* (2×1)-reconstructed Si0.5Ge0.5(100) surface with each dimer atom capped by a single H, band of the bend of GeH bonded to Ge and two Si (mixed with the bend of GeH bonded to two Ge and Si; 4 modes per cell), 1.2 nm² cell: DFT-PBEsol (remark: not checked against measurements; one random arrangement of the alloy; rough, from few k-points) integrated IR absorption intensity per cell, summed over both in-plane polarisations 1600 km/mol
* B–O hydrolysis by H2O(l) in borosilicate glass modeled as the B(OH)2–OSi(OH)3 cluster, 3 further explicit waters, in pure water, associative path: ωB97M-V/SMD//B3LYP-D4 (remark: this method missed its lab check) gas-phase electronic contribution to ΔG‡ at 25 °C 16.5 kJ/mol, implicit solvation term in ΔG‡ (25 °C) -11.8 kJ/mol, zero-point correction to the Gibbs free energy barrier at 25 °C 0.3 kJ/mol, thermal enthalpy term ΔH‡_therm of the Gibbs energy of activation at 25 °C -5.2 kJ/mol, activation entropy term −TΔS‡ at 25 °C 55.6 kJ/mol
* oxidation of the Ge–Si bond in the SiGe cluster model Ge(OH)3-SiH3 by H2O2 in aqueous solution, 3 further explicit waters, etchant at 1 mol/L, multistep oxidation: LC-ωPBE-D3(BJ)/SMD//B3LYP-D4 (remark: this method missed its lab check; in ωB97M-V/SMD it lies below a neighboring minimum, so is no barrier from that side) G(TS4) − G(separated reactants) for Si–O cleavage with H transfer at 25 °C 48.7 kJ/mol
* initially clean α-Al2O3(0001) surface after adsorption of 7.3 HF molecules per nm², removal of one surface atom as AlF3(g), 1.37 nm² cell: rev-vdW-DF2//r2SCAN+rVV10 (remark: not checked against measurements; a rebuilt layer, which a real surface needn't reach; an upper bound) removal energy at the easiest site found, with any ligands taken from the surface 4.14 eV
* amorphous Si3N4 with 4.3×10¹⁴ cm⁻² NH2 and 4.3×10¹⁴ cm⁻² NH, tris(acetylacetonato)ruthenium adsorbed on a full inhibitor layer of acetic acid (bound by AcOH + NH2* → C2H3O2* + NH3; 4.3 per nm²), less one molecule per cell,, 1.16 nm² cell: r2SCAN+rVV10 (remark: one patch of a glass that a learned potential made; the slab has a lower form) shortest adsorbate–surface H–N distance (H of the adsorbate, N of the surface) 2.36 Å, vertical distance of the precursor's Ru above the undisturbed layer's highest heavy atom 2.1 Å, Bader charge of the adsorbate 0.00 e
* rhodium aluminide (RhAl) [Pm-3m], Al lattice sites left vacant at random, 6.1 per 100 lattice sites, or 12% of the Al sites: r2SCAN on PBEsol geometries DOS at E_F 0.24 states/(eV atom)
* amorphous In-Ga-Zn-O (In:Ga:Zn = 1:1:2), O atom (bonded to 1 In, 1 Ga and 2 Zn at 2.02 to 2.11 Å), defect-free, quenched sample 4: LAK on r2SCAN geometries (remark: such values missed their lab check; a learned potential made the glass; the sign means little, as η is near 1) oxygen-17 quadrupolar coupling C_Q 3.40 MHz
* a free-standing (001) film of 6 cation layers cut from antipolar orthorhombic (Pbca) HfO2, indexed on a 10.0 × 5.2 × 5.0 Å cell, with 2 H2O taken up on each face per 52 Å² cell: r2SCAN on r2SCAN+rVV10 geometries (remark: the same calculation in r2SCAN+rVV10 missed its lab check) surface energy (mean of both faces, relative to the crystal and free H2O at 0 K) 0.79 J m⁻², ΔE_ads per H2O vs. the bare slab (exothermic if negative) -1.849 eV
* the aqueous cleavage of the Si-O bond of Si-OH at a corner of the cage Si4O6, whose other corners bear H (a cluster model of SiO2) by HF with H3O⁺, 3 further explicit waters, etchant at 1 mol/L, its parts already together, associative path: PBE0-D3(BJ)/SMD//B3LYP-D4 (remark: this method missed its lab check) complexation free energy at 25 °C (reactant complex minus separated reactants) 28.3 kJ/mol, G(TS1) − G(separated reactants) for Si–F formation at 25 °C 51.8 kJ/mol, Gibbs energy change from the separated reactants to the first intermediate (adduct) at 25 °C 40.9 kJ/mol, ΔG(IM2) relative to isolated reactants (adduct, T = 25 °C) 29.3 kJ/mol, Gibbs free energy of TS3 (Si-O bond cleavage) relative to the separated reactants at 25 °C 39.6 kJ/mol, product-complex free energy at 25 °C, referenced to the free reactants 23.3 kJ/mol
* ordered PtCd0.5Zn0.5 [P4/mmm]: RPBE + Boltzmann transport (remark: the same calculation in r2SCAN missed its lab check) electron-phonon resistivity at 295 K along [100] 4.70 micro-ohm cm, ρ_c(295 K), phonon-limited 3.17 micro-ohm cm, ρ_ph,avg at 295 K (average over directions) 4.05 micro-ohm cm
* W (110), bare, reaction [C3H8N]* + HfCl4 → Cl* + [C3H8N]HfCl3* at a full inhibitor layer of trimethylamine (bound by NMe3 → C3H8N* + ½ H2; 3.4 per nm²), 1.48 nm² cell: r2SCAN+rVV10 (remark: not checked against measurements; includes a rearrangement of the surface; the top may be a constrained point on the way into the layer) TS energy relative to separated reactants 0.21 eV, E_a from the adsorbed state 0.72 eV
* amorphous In-Ga-Zn oxide (In:Ga:Zn = 3:1:1), Ga atom (neighbours O at 1.83, 1.86, 1.86, 1.93 and 2.15 Å; nearest metal Zn at 2.80 Å; 2.6 Å from the defect) at interstitial H (charge +1; as a hydroxyl; nearest metals Ga at 2.6 Å, In at 2.6 Å, In at 2.6 Å, In at 3.0 Å and Zn at 3.2 Å): DFT-r2SCAN (remark: such values missed their lab check; a learned potential made the glass) C_Q(⁷¹Ga) -19.6 MHz, EFG asymmetry parameter η 0.55
* aluminium (Al) [Fm-3m], in compression along [100], other stresses relaxed: RPBE compressive load per unit instantaneous area at 0.8% axial shortening 0.55 GPa, compressive load per unit instantaneous area at 2% axial shortening 1.39 GPa, compressive load per unit instantaneous area at 4% axial shortening 2.92 GPa, compressive load per unit instantaneous area at 6% axial shortening 4.48 GPa, compressive load per unit instantaneous area at 8% axial shortening 6.05 GPa, compressive load per unit instantaneous area at 10% axial shortening 7.54 GPa
* F-covered Mo(110) at a coverage of 3.6 F atoms/nm², starting from the clean surface, reaction F(g) → F(surface), 0.84 nm² cell: rev-vdW-DF2//r2SCAN+rVV10 (remark: r2SCAN+rVV10 missed its lab check) coverage-averaged reaction energy, 0 → this coverage -5.26 eV
* process PH2Br(g) + e⁻ → PHBr(g) + H⁺(g) + 2e⁻: B2GP-PLYP-D3(BJ)//ωB97X-D3(BJ) (remark: not checked against measurements) E_th (thermochemical, 0 K) 16.74 eV
* (0001) face of ruthenium with 25% of its hcp hollows filled by oxygen in a 2×2 superstructure, surface Ru atom (bonded to O and 9 Ru, and to Cl of the adsorbate; 1.1 Å below the adsorbate-free surface's top heavy atom; one of 4 alike) beside reacted Si2Cl6 (split into Cl4Si2 (on O and Ru) and 2 × Cl (on Ru)), coverage 0.99 per nm²: RPBE ΔSCF on r2SCAN+rVV10 geometries (remark: its lab check passed, but had no case like this; other products may be lower) Ru 3d5/2 core-electron binding energy (CEBE) from E_F on a scale anchored to one measured line 280.18 eV, Ru 3d5/2 BE shift from the substrate signal 0.18 eV
* O diffusion away from the bulk at the Al-terminated RuAl(100) surface, 1.4 O atoms/nm², from its most stable site up to 2.15 Å deep to that on the surface: rev-vdW-DF2 + harmonic transition-state theory (remark: not checked against measurements) log₁₀(k/s⁻¹) at 200 °C 9.8, log₁₀(k/s⁻¹) at 300 °C 10.3, log₁₀(k/s⁻¹) at 400 °C 10.8
* polar Pca2₁ Hf0.5Zr0.5O2 containing Y on 6.25% of cation sites together with compensating O-site vacancies on 1.56% of O sites, (001) film at -1% biaxial strain, one quasi-random Hf15Zr15Y2O63 cell: r2SCAN+rVV10 effective coordination of O atoms 3.4, d_mean(O), bond length 2.132 Å
* diarsenic triselenide (As2Se3) [C2/m], Mg_{i}: DD-RSH-CAM (remark: a further charge may be stable; a lower state may be missing; this method missed its lab check) upper limit of the stable charge-state range 2 e, minimum stable charge state 0.00 e
* bare TiN(100), C atom (in C4F5; bonded to 2 C and F) of reacted hexafluorobutadiene (split into C4F5 (on Ti) and F (on Ti)), coverage 0.86 per nm²: RPBE ΔSCF on r2SCAN+rVV10 geometries (remark: not checked against measurements; other products may be lower) core-level C 1s binding-energy shift (relative to C bonded to 2 C and F in gaseous C4F6, after adding the adsorbate-free surface's work function) -4.07 eV
* am-InGaZnO4 with a surface OH concentration of 6.9 per nm², O atom (in C10H14InO4; bonded to C and In; accepting an H bond from O; one of 4 alike) of the adsorbed product of the step O-H* + In(acac)3 → O-In(acac)2* + Hacac, coverage 0.86 per nm²: r2SCAN ΔSCF on r2SCAN+rVV10 geometries (remark: not checked against measurements; one small patch, and a learned potential made the glass; the surface is metastable, as it has a lower form; the product may have lower forms) core-level O 1s binding-energy shift (relative to O bonded to C and In in gaseous In(acac)3) -0.34 eV, initial-state part of the O 1s shift (relative to O bonded to C and In in gaseous In(acac)3) 0.64 eV, final-state (screening) part of the O 1s shift (relative to O bonded to C and In in gaseous In(acac)3) -0.98 eV
* amorphous Ga-Zn-O with Ga:Zn = 1:2, Ga atom (neighbours O at 1.81, 1.84, 1.89 and 1.95 Å; nearest metal Zn at 2.79 Å; 4.02 Å from the defect) at an O vacancy holding one H (charge 0; as H on metal; the missing O was bonded to 1 Ga and 2 Zn; nearest metals Ga at 1.8 Å, Zn at 1.9 Å, Zn at 2.1 Å, Zn at 3.0 Å and Ga at 3.4 Å): LAK on r2SCAN geometries (remark: not checked against measurements; a learned potential made the glass; the isotropic part lacks core polarization; this form is never the stable one in HSE06) isotropic ⁶⁹Ga hyperfine interaction A_iso -30.1 MHz, principal ⁶⁹Ga hyperfine coupling constant of smallest magnitude -28.8 MHz, ⁶⁹Ga hyperfine principal value (intermediate in magnitude) -29.7 MHz, largest-magnitude ⁶⁹Ga A-tensor principal component -31.6 MHz
* trinickel silicide (Ni3Si) [Pm-3m], nitrogen trapped by the silicon vacancy, N next to 1 Si and 4 Ni, including the vacancy's formation, N taken from N2 gas, removed Si referred to the pure element: r2SCAN+rVV10 on rescaled r2SCAN geometries (remark: not checked against measurements) energy of solution ΔE_sol (ZPE not included) 4.61 eV, dissolution energy with r2SCAN zero-point correction 4.64 eV
* copper (Cu) [Fm-3m], C_{i}, under 1 bar each of CH4 and H2, if no compound forms: r2SCAN+rVV10 on rescaled r2SCAN geometries (remark: the same calculation in r2SCAN missed its lab check on heats of solution) base-10 logarithm of the solid solubility of carbon at 100 °C in atoms per matrix atom -41.8, base-10 logarithm of the solid solubility of carbon at 400 °C in atoms per matrix atom -20.9, base-10 logarithm of the solid solubility of carbon at 800 °C in atoms per matrix atom -10.9